r2SCAN gives RuNi [P4/mmm, No. 123] (remark: doubtful: it includes the strain energy of another functional's geometry) a mixing energy relative to Ni and Ru in the Fm-3m structure of 126.4 meV atom⁻¹.